When a (010) slab of Cu2SiS3 (Fdd2) (16.5 Å film) is calculated with r2SCAN+D3(BJ)-ATM (remark: doubtful: it includes the strain energy of another functional's geometry), the surface formation energy is 0.62 J/m^2.
When a (010) slab of Ba2CaWO6 (C2/m) (8.8 Å film) is calculated with SG4 (remark: doubtful: it includes the strain energy of another functional's geometry), the surface formation energy is 0.96 J/m^2.